tetragonal CuTa2Sb3 (P-4m2, no. 115) by GGA-PBEsol → bulk modulus 142 GPa
Pb2BiNbO6 (R3) by B1WC → calculated smallest direct gap 3.593 eV
monoclinic benzene (C6H6) (P21/c, no. 14), at 4 GPa by HSE06+D3 (remark: doubtful) → hole mass (harmonic mean over directions) 1.758 m_e
trigonal Zr2PtS6 (P-3m1, no. 164) by TASK → hole mass (harmonic mean over directions) 1.066 m_e
tetragonal Pd2Au2Al (I4/mmm, no. 139) by WC+SOC → density of states within about 0.2 eV of the Fermi level 0.307 states/eV per atom
cubic MgNi2Al (Fm-3m, no. 225) by MACE-MPA-0 (machine-learned potential) → bulk modulus 124 GPa
tetragonal Sc4ZrAu (P4/mmm, no. 123) by MS1 → density of states within about 0.2 eV of the Fermi level 1.312 states/eV per atom
Cd3MnS3Se (Amm2) by GGA-PBEsol → energy of formation -0.54 eV per atom
Ni2PbGa2 (P63/mmc) by r²SCAN → bulk modulus 107 GPa
trigonal BaZnO2 (P3121, no. 152) by r²SCAN → hole mass (harmonic mean over directions) 2.080 m_e
orthorhombic YbRuO3 (Pnma, no. 62) by SevenNet-0 (machine-learned potential) → energy of formation -2.04 eV per atom
tetragonal La2NiO4 (I4/mmm, no. 139), +4.5% uniaxial strain along [001] by r²SCAN (remark: not the ground state) → net moment 0.27 μB per atom
Ta2Si (I4/mcm), +1.6% uniaxial strain along [100] by LDA → density of states within about 0.2 eV of the Fermi level 0.571 states/eV per atom
tetragonal AgAlGeS4 (I-4, no. 82) by r²SCAN → lattice constant a 5.726 Å, lattice constant c 9.664 Å, density 3.519 g/cm³, mean distance to the nearest neighbour 2.278 Å
rhombohedral CuInSn6 (R-3, no. 148), -2.4% uniaxial strain along [1-100] by HSE → calculated band gap 0.00 eV
tetragonal U2OsC2 (I4/mmm, no. 139), +3.6% biaxial strain in the (001) plane by r²SCAN → calculated band gap 0.00 eV